First-principles data

Zn2HfGeO6 in R3 by PBE -> hole mass (harmonic mean over directions) 3.485 m_e
Al₂InScN₄ in Pm, monoclinic, +3.6% uniaxial strain along [010], other dimensions held by PBE (remark: doubtful) -> hole mass (harmonic mean over directions) 1.320 m_e
Zn₄MgS₅ in R3m, rhombohedral by PBEsol -> hole mass (harmonic mean over directions) 0.438 m_e
cubic perovskite potassium zinc fluoride, -1.5% uniaxial strain along [001] by PBEsol (remark: doubtful) -> hole mass (harmonic mean over directions) 1.093 m_e, uniaxial stress, positive in tension -1.831 GPa
Al₆Se₅S, two-dimensional (2D) nanosheet by PBE (remark: doubtful) -> hole mass (harmonic mean over directions) 2.890 m_e
Al₂LuLaO₆ in I4̄2m, tetragonal, -1% biaxial strain in the (001) plane by PBE+D4 -> hole mass (harmonic mean over directions) 0.975 m_e
Mo₃WS₄Se₄ in P3m1, trigonal, +3.6% shear strain between [11-20] and [1-100] by rev-vdW-DF2 (remark: doubtful: the gap is so narrow that the bands may be inverted) -> hole mass (harmonic mean over directions) 1.132 m_e
perovskite BaZrS3 in Pnma, -1.5% biaxial strain in the (010) plane by PBE -> hole mass (harmonic mean over directions) 0.433 m_e